When NbNiAl<sub>2</sub> (I-4m2) ([100] axis strained uniaxially by -1%) is calculated with GGA-PBE, the volume per atom is 14.8 Å^3/atom.
We ran PBE+U on SrCa<sub>4</sub>Fe<sub>2</sub>O<sub>8</sub> (I4/mmm) and found that its volume per atom is 13.2 Å^3/atom.